Calculated properties

ωB97M-V/SMD//B3LYP-D4 gives aqueous HF-assisted H$_{2}$O$_{2}$ oxidation of the Ge-H bond of GeH$_{2}$(SiH$_{3}$)-H, a cluster model for SiGe (1 mol dm⁻³ preassociated etchant, 3 further water molecules treated explicitly, oxidation in one elementary step) (remark: this method missed its lab check) a reactant-complex free energy at 25 °C, referenced to the free reactants of 25.7 kJ mol⁻¹ and a relative free energy of the product complex (PC) at 25 °C, with the sum of the isolated reactants set to zero of -352.3 kJ mol⁻¹. PBEsol on HSE06 geometries gives a H$_\text{i}$-Fe$_\text{Ga}$ pair in beta-gallium oxide (charge 0, spin 2, on the Ga site with 6 O at a mean 2.00 Å, about C1 symmetry, nucleus: Fe with 6 O at 1.99 to 2.30 Å, part of the defect and with the most spin) (remark: transition-metal guests' couplings missed their lab check; the orbital term is left out, and may be large) an A$_{iso}$(⁵⁷Fe) of -16.8 MHz and an anisotropic ⁵⁷Fe hyperfine coupling constant b (A∥ = a + 2b) of 4.83 MHz. r²SCAN ΔSCF on HSE06 geometries predicts that an O atom (bonded to 2 Si at 1.61 to 1.69 Å with an angle of 116°; 3.0 Å from the defect's centre; 0.4 Å into the amorphous SiO2 from the interface) at a Ge dangling bond (backed by two Si and one Ge) (charge -1; 1.0 Å into the Si0.75Ge0.25 from the interface) in a stack of SiO$_{2}$ on strain-relaxed Si$_{0.75}$Ge$_{0.25}$(001) (remark: atoms' shifts narrowly missed their lab check; one small model of the interface; the alloy is an ordered stand-in) has a core-level shift (CLS) of O 1s from its mean binding energy inside the pristine (defect-free) amorphous SiO$_{2}$ of -1.97 eV. PBEsol on HSE06 geometries predicts that the Rh$_\text{Zn}$ defect in wurtzite zinc oxide (P6$_{3}$mc, No. 186) (charge 0, spin 3/2, about C3v symmetry, nucleus: O with 3 Zn at 1.96 Å and 1 Rh at 2.14 Å, 2.14 Å from the atom with the most spin) has a ¹⁷O hyperfine coupling (A$_{xx}$ + A$_{yy}$ + A$_{zz}$)/3 of -19.2 MHz, an electron–nuclear dipolar coupling constant T for ¹⁷O (A∥ = A$_{iso}$ + 2T) of -5.18 MHz, a ¹⁷O C$_{Q}$ of -0.56 MHz and a net spin within the atom's Voronoi cell of 0.158 electrons. r²SCAN on HSE06 geometries predicts that a Va$_\text{Si}$-P$_\text{Si}$ pair in zircon (ZrSiO$_{4}$) (net charge 0, electron spin 1/2, roughly Cs local symmetry) has a total spin population on the O atoms of 1.02 electrons, a total spin population on the P atoms of 0.00 electrons, a total spin population on the Si atoms of 0.00 electrons and a total spin population on the Zr atoms of -0.02 electrons. binary-encounter-Bethe (BEB) theory on G0W0 levels//ωB97X-D3(BJ) predicts that gaseous SOF2 (name: thionyl fluoride) (remark: not checked against measurements) has a Maxwellian electron-impact ionization rate coefficient at T$_{e}$ = 2 eV of 2.7e-17 m³/s, a Maxwellian electron-impact ionization rate coefficient at T$_{e}$ = 3 eV of 3.7e-16 m³/s, a Maxwellian electron-impact ionization rate coefficient at T$_{e}$ = 5 eV of 3.8e-15 m³/s and a Maxwellian electron-impact ionization rate coefficient at T$_{e}$ = 10 eV of 2.8e-14 m³/s. PBEsol + Kubo-Greenwood gives randomly placed S atoms on Cu sites in Cu (Fm-3m) (12.0 per 100 lattice sites, atoms at rest, averaged over directions) a ρ$_{0}$ of 116 uOhm cm and a residual resistivity per unit defect concentration of 9.7 μΩ cm per % of sites. r²SCAN on HSE06 geometries gives a Ti$_\text{Si}$-C$_\text{Si}$ pair in β-silicon nitride (charge +1, spin 1/2, about C1 symmetry, nucleus: C with 3 N at 1.36 to 1.39 Å, part of the defect, 2.6 Å from the atom with the most spin) a net spin within the atom's Voronoi cell of 0.000 electrons. r²SCAN+rVV10 predicts that a surface O atom (bonded to 2 Hf; accepting an H bond from N; 1.3 Å below the adsorbate-free surface's top heavy atom) beside reacted Al(NMe2)3 (turned into C6H19AlN3 (with H from the slab, on Hf and O)) on amorphous HfO2 with 6.7 OH per nm² (coverage 0.84 per nm²) (remark: one small patch, and a learned potential made the glass; other products may be lower) has a shortest O–Hf bond length of 2.00 Å, a longest O–Hf bond of 2.02 Å and a r(H···A) as hydrogen-bond acceptor from N–H of 1.65 Å. RPBE+D4 gives diffusion of the interstitial O along the coincidence interface of Pnma NiSi(010) with two sheets of graphene (cell matching 4:21, misorientation 12.6°, strain on graphene 2.4%/1%) (remark: the same calculation in r2SCAN missed its lab check; an idealized interface; some host atoms leave their sites in the lowest form) a migration barrier along the easiest direction, referenced to bulk of 1.58 eV and a migration barrier in the easiest direction minus the bulk's, plus the segregation energy of -2.21 eV. r²SCAN+rVV10 gives the band of the umbrella of CH3 bonded to N (mixed with the antisymmetric deformation of CH3 bonded to N; 6 modes per cell) at the reacting site after the step La-O-H* + Hf(NMe2)4 → La-O-Hf(NMe2)3* + HNMe2 (earlier: LaCp3 binds at O-H and loses Cp as CpH, then H2O replaces the grafted group's Cp with OH, releasing CpH (twice)) on α-cristobalite SiO2(101) with 4.9 single silanols per nm² (1.6 nm² cell) (remark: such values missed their lab check in r2SCAN+rVV10; other bonds also changed, which the equation doesn't show; the product may have lower forms) a mean harmonic wavenumber weighted by IR intensity of 1452 cm-1 and a harmonic band position after H → D exchange of 1090 cm-1. PBEsol on r²SCAN geometries gives the Li$_\text{Nb}$ defect in Nb$_{4}$N$_{3}$ (I4/mmm, No. 139) (lowest of the nonequivalent sites, elemental-reference or zero-vacancy-energy bounds for the rich limits, equilibrium with other compounds disregarded) (remark: not checked against measurements) a solution energy of Li under Nb-rich conditions, relative to bulk Li of 0.39 eV and a solution energy of Li under N-rich conditions, relative to bulk Li of -1.64 eV. one-shot HSE06 on r²SCAN+rVV10 orbitals and geometries gives an isolated slab with 8 metal-atom layers built from bulk ferroelectric Pca21 ZrO$_{2}$ in the (011) orientation (c-axis polarization, NH-for-O substitution on both sides of the slab (1 per side, cell area 38 Å²)) (remark: not checked against measurements; includes the effect of the field from its faces' net charge; it may have no barrier to the lower form; only metastable) a slab excess energy over the bulk crystal and isolated NH$_{3}$ and H$_{2}$O at 0 K, divided by the combined area of both faces of 2.012 J m-2 and an energy with respect to the bulk monoclinic (P21/c) phase and isolated NH$_{3}$ and H$_{2}$O molecules at 0 K of 656.3 meV per cation. optB88-vdW//rev-vdW-DF2 gives Hf(MeCp)2(CH3) adsorbed on Hf/N-terminated HfN(100) (remark: the same calculation in rev-vdW-DF2 missed its lab check) a formation energy (reference species: Hf(s), CH$_{4}$(g), H$_{2}$(g)) of 9.70 eV. r²SCAN+rVV10 predicts that one triplet O2 molecule in glassy Sc$_{2}$O$_{3}$ (remark: not checked against measurements; a learned potential made the glass; the search can miss sites where the gas takes an electron or reacts; for the intact gas, which may also react with the glass; may be too low, as a cell with no path isn't counted; in some cells what the saddle joins is unconfirmed, or the gas is partly an ion, which semilocal DFT favours, or some of the gas's spin passes to the glass, or a lower path may be missing, or the top is approximate, as no saddle converged, or one of the path's saddles is unconfirmed, so the barrier may be too low) has a 4-cell median of the bottleneck energy on the easiest permeation path through the glass, relative to the permeant in vacuum of 3.81 eV, a ZPE-corrected permeation barrier (highest point on the lowest-barrier path through the glass, relative to the free gas, median of 4 cells) of 3.86 eV, a median diffusion barrier over 4 cells (highest point on the lowest-barrier path through the glass, relative to the lowest-energy site) of 2.65 eV and an E$_{diff}$ incl. ZPE (top of easiest path through the glass vs. lowest site, median of 4 cells) of 2.64 eV. DFT-HSE06 predicts that H_O in a-InAlO (In:Al = 2:1) (per-site values, averaged) (remark: a learned potential made the glass; not checked against measurements) has a reaction energy (eV/H) for vacancy filling from gaseous H$_{2}$, empty q = 0, filled q = +1, Fermi level pinned at the CBM, negative = favorable of -0.30 eV and a reaction energy (eV/H) for vacancy filling from gaseous H$_{2}$, empty q = +2, filled q = +1, Fermi level pinned at the CBM, negative = favorable of -0.16 eV.